Calculated properties

* Hf(CH3O)(MeCp)2(CH3)(NH2) adsorbed on Hf/N-terminated HfN(100): rev-vdW-DF2 (remark: the program warned about an electronic state; some starts fell apart, so it may be short-lived) d(C_ads–Hf_surf), shortest 2.63 angstrom, d(H_ads–Hf_surf), shortest 2.12 angstrom, d(O_ads–Hf_surf), shortest 2.29 angstrom, d(N_ads–Hf_surf), shortest 2.35 angstrom, longest hafnium-carbon bond length in the adsorbate 2.58 angstrom, maximum C-C bond length within the adsorbate 1.50 angstrom
* CO adsorbed on the clean m-HfO2(001) surface, coverage 0.95 per nm², intact: r2SCAN+rVV10 (remark: the surface is metastable, as it has a lower form; a bond of the surface opens) length of the shortest adsorbate-to-surface C-Hf bond 2.23 angstrom, length of the shortest adsorbate-to-surface O-Hf bond 2.10 angstrom, length of the shortest adsorbate-to-surface C-O bond 1.32 angstrom, largest change in C–O bond distance upon adsorption 0.142 angstrom
* cyclo[CH2CH2CH2CHCH] adsorbed on Si-terminated HfSi(210) (axes b < c < a): rev-vdW-DF2 d(C_ads–Hf_surf), shortest 2.73 angstrom, maximum C-C bond length within the adsorbate 1.54 angstrom